{"compound": "a-SiO2 with a surface OH coverage of 4.1 per nm²", "system": "reaction [C6H14Si]H* + RuO4 → [C6H14Si]ORuO2(OH)* at a full inhibitor layer of butyl(dimethylamino)dimethylsilane (bound by SiMe2(nBu)(NMe2) + H* → SiC6H15* + C2H7N; 2.1 per nm²), less one molecule per cell,, at a gas pressure of 10 Pa, in a 1.45 nm² simulation cell", "method": "transition-state theory on optB88-vdW//r²SCAN+rVV10", "remark": "not checked against measurements; one patch of a glass that a learned potential made; the slab has a lower form; with estimated vibrations", "log10 of the net rate per site in s⁻¹, ignoring competing reactions (150 °C)": -5.5, "log10 of the net rate per site in s⁻¹, ignoring competing reactions (250 °C)": -4.5, "log10 of the net rate per site in s⁻¹, ignoring competing reactions (350 °C)": -5.4}